First-principles data

crystal; space group; case; method; remark; result
Ru atom inserted into amorphous GeO2; -; charge state +3, EF at midgap, averaged over the lowest-energy site of each cell; DFT (r2SCAN); "not checked against measurements; a learned potential made the glass"; "incorporation energy with respect to bulk Ru 3.90 eV; solution energy (atomic Ru reference) -2.37 eV"
pristine Au(111); -; ordered monolayer of the carboxylic acid C13H10O2 (R-COOH → RCOO* + ½ H2, R = biphenyl-4-yl), molecules packed at 3.43 per nm², 1 to a cell; rev-vdW-DF2; without the herringbone reconstruction; "mean number of adsorbate–substrate bonds 2 per molecule; mean molecule–substrate oxygen–gold bond distance 2.25 angstrom"
elementary step AlH(CH3)2* → Al(CH3)2* + H* on the Al/Cu-terminated η2-CuAl(001) surface, with cell axes ordered b < c < a; -; -; harmonic transition-state theory on r2SCAN+rVV10//rev-vdW-DF2; the same calculation in rev-vdW-DF2 missed its lab check on barriers; "decadic logarithm of the forward rate coefficient in s⁻¹ at 200 °C 5.9; decadic logarithm of the forward rate coefficient in s⁻¹ at 300 °C 7.2; decadic logarithm of the forward rate coefficient in s⁻¹ at 400 °C 8.2; log₁₀(k_−1/s⁻¹), reverse step, per site with θ = 1 for each reacting adsorbate, T = 300 °C 10.1; log10 of the reaction probability per gas-surface collision at 300 °C 0.0"
gaseous Co(CO)(NO)(NMe3); -; name: carbonyl(nitrosyl)(trimethylamine)cobalt; G0W0@ωB97X-D3(BJ)//ωB97X-D3(BJ); "not checked against measurements; spin-contaminated"; "BE of occupied level 31 (levels counted from the highest, degeneracies grouped) 24.0 eV; BE of occupied level 32 (levels counted from the highest, degeneracies grouped) 29.8 eV; BE of occupied level 33 (levels counted from the highest, degeneracies grouped) 33.2 eV; BE of occupied level 34 (levels counted from the highest, degeneracies grouped) 34.2 eV"
protolytic elimination of HCl from BHCl2 + H2 to form BH2Cl in the gas phase; -; -; transition-state theory with Eckart tunneling on CCSD(T)//ωB97X-D3(BJ); the same calculation in ωB97M-V missed its lab check on rates; "common logarithm of the high-pressure limiting rate coefficient in cm³ molecule⁻¹ s⁻¹ at 100 °C -32.7; common logarithm of the high-pressure limiting rate coefficient in cm³ molecule⁻¹ s⁻¹ at 200 °C -28.3; common logarithm of the high-pressure limiting rate coefficient in cm³ molecule⁻¹ s⁻¹ at 300 °C -25.4; common logarithm of the high-pressure limiting rate coefficient in cm³ molecule⁻¹ s⁻¹ at 400 °C -23.3"
gaseous Cr(OAc)3; -; name: tris(acetato)chromium; B2GP-PLYP-D3(BJ)//ωB97X-D3(BJ); not checked against measurements; "vertical ionization potential 9.37 eV; IE_ad 8.68 eV; EA (adiabatic) 1.56 eV; anion VDE 3.50 eV"
diamond-cubic Ge; -; (v_Ge–Ga_Ge) defect complex, at the measured lattice, charge -2, spin 1/2, about Cs symmetry, nucleus: Ge with 4 Ge at 2.45 to 2.48 Å, 4.29 Å from the atom with the most spin, mean of 2 alike; r2SCAN on HSE06 geometries; "probably depends on the cell's size; sensitive to the k-mesh; the isotropic part lacks core polarization"; "isotropic component of the germanium-73 hyperfine tensor -4.76 MHz; ⁷³Ge axial hyperfine parameter b (defined by A∥ = a + 2b) -1.25 MHz"
zincblende BN; -; interstitial vanadium diffusion, path: the lowest for long-range travel, charge +2; DFT (r2SCAN); "a change of spin could lower the barrier; a rival form or path lies close; not checked against measurements"; "volume of migration, defined as +∂Em/∂p -1.6 Å^3; minimum ∂Em/∂ε_biax over orientations, (001) plane, tensile strain positive 53 meV/%; strain derivative of the migration barrier for biaxial strain in the (001) plane (tensile positive), maximum over orientations 64 meV/%; min. dE_m/dε over orientations (uniaxial stress ∥ [110], tensile ε > 0) -39 meV/%; highest change in migration barrier per unit tensile strain over all orientations, uniaxial stress along [110] 92 meV/%"
dissociation of adsorbed N2H4 into 2 adsorbed NH2 on Ru(0001) with 2.9 preadsorbed PF3 per nm²; -; lateral cell area: 1.02 nm²; harmonic transition-state theory on rev-vdW-DF2; this method missed its lab check on clean surfaces' barriers; "decadic logarithm of the forward rate coefficient in s⁻¹ at 200 °C 9.2; decadic logarithm of the forward rate coefficient in s⁻¹ at 300 °C 9.9; decadic logarithm of the forward rate coefficient in s⁻¹ at 400 °C 10.4; log₁₀(k_−1/s⁻¹), reverse step, per site with θ = 1 for each reacting adsorbate, T = 300 °C -4.2"
a-In-Zn-O (cation ratio In:Zn = 1:3); -; "Zn atom (bonded to 4 O; 2.33 Å from the defect) at interstitial H (charge +1; as a hydroxyl; nearest metals Zn at 2.3 Å, Zn at 2.5 Å, Zn at 2.5 Å, Zn at 2.5 Å and In at 2.6 Å)"; DFT (r2SCAN); "not checked against measurements; a learned potential made the glass; without the cell's charged background, about 0.2 eV higher per unit of positive charge; with the core hole its sign may differ"; "initial-state Zn 1s core-level binding energy shift relative to the Zn average in the defect-free film 0.21 eV; Zn 1s binding energy shift in the initial-state approximation, relative to the same atom without the defect 0.59 eV"
uncoated GaN(10-10) substrate; -; ordered monolayer of the phosphonic acid C6H7O3P (R-PO(OH)2 → RPO3H* + H*, R = phenyl, H* on a surface anion), molecules packed at 4.06 per nm², 2 to a cell; BEEF-vdW on rev-vdW-DF2 geometries; "this kind of calculation missed its lab check; such changes were mostly too negative; protons moved, so the layer isn't quite the equation's product"; coating-induced vacuum level shift without band bending 0.07 eV
interface-adjacent H interstitial in the SiO2/GaN(1-100) heterostructure; -; on the a-SiO2 side, 2.9 Å from interface 2, bonds: 1 O at charge +1, 2 Ga at charge -1; HISS; "one site in one model; its depth differs with its charge; the same calculation in HSE06 missed its lab check"; Hubbard U of the defect level, U_eff, with q = 0 as the middle charge state -2.39 eV
Ir; Fm-3m; H adatom on the (111) surface, vicinal (332) face without reconstruction, 12.5 Å terraces separated by close-packed B ledges (triangular microfacets), one hydrogen atom per 8.1 Å of ledge, H sitting at the centre of the terrace and bonding to 2 of its Ir atoms; DFT-PBEsol; "not checked against measurements; on a coarse k-mesh; may be a saddle"; energy relative to the most stable mid-terrace site 0.06 eV
monoclinic ZrO2; -; (Y_Zr–Ta_Zr) defect complex, charge state -1, total spin 1/2, approximate point group C1; r2SCAN on HSE06 geometries; -; "combined contribution of all oxygen atoms to the net spin magnetisation 0.25 electrons; combined contribution of all tantalum atoms to the net spin magnetisation 0.59 electrons; combined contribution of all yttrium atoms to the net spin magnetisation 0.00 electrons; combined contribution of all zirconium atoms to the net spin magnetisation 0.17 electrons"
a-In-Ga-O (cation ratio In:Ga = 2:1); -; O atom (bonded to 2 In and 1 Ga at 1.84 to 2.13 Å), undefected host, quenched structure no. 8; HSE06 on r2SCAN geometries; "such values missed their lab check; a learned potential made the glass"; ¹⁷O C_Q 6.39 MHz
grain-boundary In in fcc Cu, S11 (332)[1-10] symmetric tilt boundary; -; A = 1.20 nm² per solute; DFT-PBEsol; only its sign in r2SCAN was checked against measurements; effect of solute on work of separation, per solute atom, Rice-Wang (positive = cohesion-enhancing, negative = embrittling), ground-state solute site on either fracture surface -0.61 eV
ordered Mg0.75Cd0.25Te; P-43m; point defect Pb_Cd, chemically ordered alloy; hybrid DFT (HSE06); a charge may not be stable; most positive stable charge 2 e
hydroxylated α-Al2O3(0001) surface with 15.3 bridging OH groups per nm²; -; "band of the O-H stretch of weakly hydrogen-bonded OH bonded to two Al (the higher in wavenumber of 2 such; 2 modes per cell) at the reacting site after the step Ru(chd)(CO)3 → Ru(chd)(CO)2* + CO (chd = 1,3-cyclohexadiene), A_cell = 1.4 nm²"; r2SCAN+rVV10; "not checked against measurements; the product may have lower forms"; surface-normal component of the infrared intensity per cell 59 km/mol
TaC; Fm-3m; free-standing 1.04 nm diameter [110] nanowire, 24 atoms per repeat, as Ta12C12; RPBE on rescaled r2SCAN geometries; not checked against measurements; "per-atom excess energy E_exc vs. bulk (0 K) 0.794 eV per atom; energy relative to bulk, normalised to the nominal surface area (T = 0 K) 2.93 J/m^2"
1T-HfS2; -; point defect Bi_S; r2SCAN+rVV10 with HSE06 band edges; "spin-orbit coupling matters here, and is left out; this method missed its lab check"; "(+3/+1) level relative to the valence band maximum 0.88 eV; (+3/+1) level's depth below the conduction band minimum 0.98 eV"
2-atom Fe cluster on hydroxylated monoclinic HfO2(-111), with 2.3 terminal OH and 2.3 bridging OH per nm²; -; most stable cluster geometry obtained, surface reaction not included; DFT-PBEsol; "the same calculation in r2SCAN+rVV10 missed its lab check; may include a change of the surface itself; a cluster changed between flat and heaped in this method"; "binding energy per atom relative to isolated adatoms (positive = bound) 0.86 eV; single-atom removal energy, referenced to an isolated adatom on the surface 1.71 eV; E_f/atom, referenced to the bulk metal 2.66 eV; Eb = (E_slab + n E_atom − E_cluster/slab)/n 3.00 eV"
(2×1)-reconstructed silicon (100) surface with one bromine atom bonded to each dimer atom; -; one impact of a neutral 5 eV F atom, 0° incidence (along the normal), aimed 0.1 Å from the top Si atom, passing an Br 2.1 Å above the top at 0.77 Å and an Si at the top at 0.10 Å, slab temperature 0 K, depths from the uppermost host atom, positive into the slab; r2SCAN molecular dynamics; one trajectory, not a mean; "net potential-energy increase ΔEp after 1.2 fs -0.45 eV; net potential-energy increase ΔEp after 9.7 fs -0.55 eV; net potential-energy increase ΔEp after 18 fs -0.68 eV; net potential-energy increase ΔEp after 26.5 fs 0.82 eV; net potential-energy increase ΔEp after 31.2 fs 2.79 eV; net potential-energy increase ΔEp after 40.4 fs -0.14 eV"
a-In-Ga-O (cation ratio In:Ga = 3:1); -; "O atom (bonded to 3 In; 2.05 Å from the defect) at an O vacancy holding two H (charge +2; as one H on metal and a hydroxyl; the missing O was bonded to 2 In and 2 Ga; nearest metals Ga at 1.8 Å, In at 2.4 Å, Ga at 2.4 Å, In at 2.4 Å and Ga at 3.4 Å)"; HSE06 on r2SCAN geometries; "such values missed their lab check; a learned potential made the glass"; ¹⁷O C_Q 3.04 MHz
alpha-cristobalite SiO2 (101) surface, single silanol coverage 4.9 /nm²; -; "reaction O-Sb(OEt)2* + Sb(SiMe3)3 → O-Sb(OEt)(Sb(SiMe3)2)* + SiMe3(OEt) (ligand swap with a co-reactant; following O-H* + Sb(OEt)3 → O-Sb(OEt)2* + EtOH; the grafted Sb is bonded to one O of the surface), lateral cell area of 1.63 nm²"; RPBE//r2SCAN+rVV10; not checked against measurements; "barrier height referenced to the adsorbed state 1.52 eV; transition state energy with respect to the isolated reactants 2.19 eV; reverse activation energy from the adsorbed products 0.92 eV"
Ga-site Sn near the a-Al2O3/a-InGaZnO4 interface; -; 2.5 Å into the amorphous InGaZnO4 from interface 2, at a site bonded to 4 O, Fermi level at the VBM of amorphous InGaZnO4, against grey Sn and α-Ga; DFT (r2SCAN); "one site in one model; not converged with the cell's size; not checked against measurements"; E_f (q = +1) 0.08 eV
protolytic elimination of HI from MoH(O)2I + H2 to form MoH2(O)2 in the gas phase; -; -; collision-limit rate theory on ωB97M-V//ωB97X-D3(BJ); "this method missed its lab check on rates; no saddle was found, and the real rate may be far lower"; "log10 of an upper bound on the fraction of collisions that lead to reaction at 100 °C in the high-pressure limit -17.8; log10 of an upper bound on the fraction of collisions that lead to reaction at 200 °C in the high-pressure limit -14.0; log10 of an upper bound on the fraction of collisions that lead to reaction at 300 °C in the high-pressure limit -11.6; log10 of an upper bound on the fraction of collisions that lead to reaction at 400 °C in the high-pressure limit -9.9"
a-In-Zn-O (cation ratio In:Zn = 5:1); -; O atom (bonded to 3 In and 1 Zn at 1.95 to 2.23 Å), undefected host, quenched structure no. 4; HSE06 on r2SCAN geometries; "such values missed their lab check; a learned potential made the glass"; ¹⁷O C_Q 2.77 MHz
BP; F-43m; substitutional Ga solute on the B site at a coherent (111) twin boundary, rotation twin, charge state 0, relative to the same site in the bulk; r2SCAN (VASP); not checked against measurements; "relative energy of the site in a hexagonally stacked layer 1.0 Å from the fault centre towards the anion-terminated face -0.123 eV; site energy at 1.6 Å from the fault center toward the cation face (cubic stacking) -0.073 eV; site energy at 3.6 Å from the fault center toward the anion face (cubic stacking) 0.020 eV; site energy at 4.3 Å from the fault center toward the cation face (cubic stacking) 0.006 eV; site energy at 6.9 Å from the fault center toward the cation face (cubic stacking) 0.001 eV"
ZnInGaO4; R3m; Al on Ga's site, ordered model, neutral, 1e20 defects/cm³; r2SCAN + T-matrix and Boltzmann transport; "this method missed its lab check; the real, disordered material conducts heat much less well"; phonon thermal conductivity parallel to the c-axis at T = 300 K 17.0 W/(m K)
CoSi; P213; free-standing 1.75 nm thick (100) film, 32 atomic layers, both faces Co/Si-terminated and cut 0.87 Å above the next Co/Si layer, with 5.2 H atoms/nm² adsorbed in an ordered layer on the top face, 300 K, current along the more conductive in-plane <100> axis, by projection on atomic spheres; DFT (r2SCAN); "magnetic here, unlike the bulk, perhaps spuriously; functionals differ widely on its moments"; "relative contribution of atomic layer 12 from the top (cobalt) to the ballistic conductance 4.2 %; relative contribution of atomic layer 13 from the top (cobalt) to the ballistic conductance 3.2 %; relative contribution of atomic layer 14 from the top (silicon) to the ballistic conductance 0.2 %; relative contribution of atomic layer 15 from the top (silicon) to the ballistic conductance 0.1 %; relative contribution of atomic layer 16 from the top (cobalt) to the ballistic conductance 3.3 %; relative contribution of atomic layer 17 from the top (cobalt) to the ballistic conductance 2.9 %"
AuAl2; Fm-3m; free-standing 1.06 nm thick (110) film, 5 atomic layers; DFT (r2SCAN); -; N(EF) 0.381 states/(eV atom)
cubic ZnSe; -; (H_i–v_Se) defect complex, charge +1, atom: Zn with 1 H at 1.78 Å and 3 Se at 2.45 to 2.55 Å, 1.8 Å from the defect; r2SCAN ΔSCF; such values missed their lab check, which had only other elements; "Zn 2p core-level binding energy shift from the defect-free crystal 0.50 eV; Zn 2p initial-state CLS vs. defect-free bulk 0.47 eV; final-state relaxation contribution to the Zn 2p BE shift from the perfect-lattice value 0.03 eV"